DFT results

We ran TASK on an O vacancy near the interface of SiO2 on GaN(1-100) (4.3 Å into the amorphous SiO2 from interface 2, at a site bonded to 2 Si) (remark: one site in one model; shallow levels aren't counted) and found that its thermodynamically stable charge state for EF at the GaN valence band maximum is 2 e and its most stable defect charge when the Fermi energy is at the bottom of the GaN conduction band is 0.00 e.

When interstitial H near the interface of Al2O3 on GaN(0001) (4.6 Å into the amorphous Al2O3 from interface 2, the N face, (000-1), of GaN against Al2O3, bonded to 1 O at charge +1, bonded to 1 Al at charge -1) is calculated with HSE06 (remark: one site in one model; shallow levels aren't counted; its depth differs with its charge), the thermodynamically stable charge state for EF at the GaN valence band maximum is 1 e and the most stable defect charge when the Fermi energy is at the bottom of the GaN conduction band is -1 e.

We ran TASK on V_N near the Si3N4/GaN interface on the polar faces of GaN (5.5 Å into the amorphous Si3N4 from interface 1, the Ga face, (0001), of GaN against Si3N4, at a site bonded to 3 Si) (remark: one site in one model; shallow levels aren't counted; includes a wider rearrangement of the stack; the defect moves or rebonds away from this site) and found that its thermodynamically stable charge state for EF at the GaN valence band maximum is 1 e and its most stable defect charge when the Fermi energy is at the bottom of the GaN conduction band is -1 e.

We ran HSE06 on an N vacancy near the interface of pseudomorphic Al0.25Ga0.75N on GaN(0001) (1.6 Å into the GaN from interface 1, the Ga face, (0001), of GaN against Al0.25Ga0.75N) (remark: one site in one model; shallow levels aren't counted) and found that its thermodynamically stable charge state for EF at the GaN valence band maximum is 3 e and its most stable defect charge when the Fermi energy is at the bottom of the GaN conduction band is -1 e.